According to r²SCAN+rVV10, the (110) surface plane of C₂₀H₁₂FeN₈Pd in P1̄ (terminated by N (out of C₂HN) over H, H, C₂H (out of C₂HN) and C) has a surface energy per unit area of 0.36 J m-2.
At the r2SCAN level, the (100) surface plane of Al1 Au2 U1 in Pnma (terminated by 2 Au over Al) shows a surface energy per unit area of 1.27 J m-2.
According to r2SCAN, the (110) surface plane of RhVO₄ (rhodium vanadate) in Cmcm (terminated by V over O) has a surface energy per unit area of 1.26 J m-2.
According to r2SCAN, the (001) surface of BaTa2O6 in Pmma (ending in half a plane of O over O) has a surface energy per unit area of 0.95 J m-2.
At the r²SCAN+U level, the (010) surface plane of Al1 O4 W1 in Cmmm (terminated by O over AlWO₂) shows a surface energy per unit area of 1.01 J m-2.
According to r²SCAN+rVV10, the (001) surface plane of Ge1 Pd1 S2 Se1 in C2/m (terminated by S over Ge) has a surface energy per unit area of 0.16 J m-2.
According to r2SCAN, the (101̄0) surface plane of Al2 Ta1 Ti3 in P3̄m1 (terminated by TiAl over TiTa) has a surface energy per unit area of 2.43 J m-2.
According to r2SCAN, the (001) surface plane of Mn3 Sn2 in Pnma (terminated by Sn over 2 Mn) has a surface energy per unit area of 0.98 J m-2.
At the r2SCAN level, the (111) surface plane of CsCl-type HoCd (terminated by half a plane of Cd over Ho) shows a surface energy per unit area of 1.23 J m-2.
According to r2SCAN, the (101) surface of CePdSb2 in P4/nmm (ending in Sb over PdSb) has a surface energy per unit area of 0.79 J m-2.
According to r²SCAN+U, the (010) surface of La2NiMnO6 in P21/c (ending in 2 O over La2NiMnO2) has a surface energy per unit area of 1.45 J m-2.
At the r2SCAN level, the (100) surface plane of Hf4 Ni1 P1 in P4/mcc (terminated by half a plane of P over Hf) shows a surface energy per unit area of 1.99 J m-2.